First-principles data

## monoclinic Pb5STe4 (C2/m), (110) slab, 8.5 Å thick
GAM results
electron affinity: 3.56 eV

## trigonal InAuSb2 (P3m1), (11-20) slab, 6.4 Å thick
r2SCAN+D4 results
electron affinity: 4.67 eV

## trigonal SnB2O3F2 (P31m), two-dimensional crystal, 1L
HSE06 results
remark: doubtful
electron affinity: 6.25 eV

## NaSr3Sb2H (Immm), (010) surface, 12.2 Å film
r²SCAN results
electron affinity: 2.18 eV

## BeZn2Te3, (100) film, about 8 Å thick ({110} on the underlying cubic axes), with Se for the outermost Te
HSE06 results
electron affinity: 3.25 eV

## AuAlS2 (R-3m), (11-20) surface, 12.3 Å film
HSEsol results
electron affinity: 3.95 eV

## monoclinic MnSe2O5 (C2/c), (001) slab, 7.6 Å thick
LDA results
electron affinity: 3.41 eV

## monoclinic Pt3TeS2Se3 (Cm), two-dimensional crystal, N = 3 layers
HSE06+D3(BJ) results
remark: doubtful
electron affinity: 4.12 eV

## Cd2Zn3S5 (Cm), (010) surface, 5.8 Å film
HSE06 results
electron affinity: 3.45 eV

## LiVSe2 (R3m), (11-20) surface, 16.8 Å film
HSE06 results
electron affinity: 4.15 eV

## monoclinic Cs2Ga2As2O (C2/m), (110) slab, 11.4 Å thick
PBEsol results
electron affinity: 1.84 eV

## tetragonal Cd2Hg2ZnSe5 (I-4m2), (100) slab, 4.2 Å thick
PBEsol results
electron affinity: 4.02 eV

## rhombohedral PtSe2 (R-3m), two-dimensional crystal, 1L
HSE06+D3 results
electron affinity: 4.08 eV

## monoclinic YSbS3 (P2_1/m), (010) slab, 6.1 Å thick
vdW-DF3-opt1 results
electron affinity: 4.57 eV

## CaZnSbH (R-3m), (11-20) surface, 4.3 Å film
TM results
electron affinity: 3.01 eV

## trigonal InSiTe3 (P-31m), two-dimensional crystal, N = 2 layers
GAM results
electron affinity: 4.26 eV

## CdSn3Te4 (P4/mmm), (110) surface, 6.2 Å film
TASK results
electron affinity: 3.66 eV

## tetragonal LiAgMoO4 (I-4), (100) slab, 12.6 Å thick
TM results
electron affinity: 4.21 eV

## cubic ZnPo (F-43m), (110) slab, 20.0 Å thick
optB86b-vdW results
electron affinity: 4.53 eV

## rhombohedral La2RuAlO6 (R-3), (11-20) slab, 5.5 Å thick
r2SCAN+D3(BJ)-ATM results
electron affinity: 3.40 eV

## orthorhombic Pb5S3SeTe (Imm2), (100) slab, 8.5 Å thick
LDA results
electron affinity: 3.95 eV

## orthorhombic CsLi2Sb (Pmmn), (100) slab, 19.1 Å thick
r²SCAN results
electron affinity: 2.09 eV

## monoclinic IrP2 (P2_1/c), (010) slab, 5.8 Å thick
PBEsol results
electron affinity: 4.81 eV

## monoclinic Y2PbTe4 (C2/m), (001) slab, 13.6 Å thick
HSE06 results
electron affinity: 4.93 eV